At the r²SCAN level, NiSn (P6₃/mmc, #194) shows a bulk modulus K of 126 GPa.
At the r²SCAN level, Eu3SiO (Pm-3m) shows a bulk modulus K of 61 GPa.
According to r²SCAN, Rb₂PtO₂ (Immm, #71) (nonmagnetic calculation) has a bulk modulus K of 63 GPa.
At the r2SCAN+rVV10 level, BiC6F3 (P-1) shows a bulk modulus K of 95 GPa.
According to r²SCAN, Ti₃VC₂N₂ (I4/mmm, #139) has a bulk modulus K of 293 GPa.
At the r²SCAN level, TiRh₅As (P4/mmm, #123) shows a bulk modulus K of 228 GPa.
At the r²SCAN level, CaZrN₂ (R3̄m, #166) shows a bulk modulus K of 175 GPa.
According to PBE, TaCoB (Pnma, #62) has a bulk modulus K of 284 GPa.
At the r²SCAN level, CaGe (Cmcm) shows a bulk modulus K of 52 GPa.
According to r²SCAN, ZnRh₂Se₄ (Fd3̄m, #227) has a bulk modulus K of 95 GPa.
According to r²SCAN, LaIn₇ (P4/mmm, #123) has a bulk modulus K of 48 GPa.
According to PBE, Ta₄MoOs₃ (Im3̄m, #229) has a bulk modulus K of 275 GPa.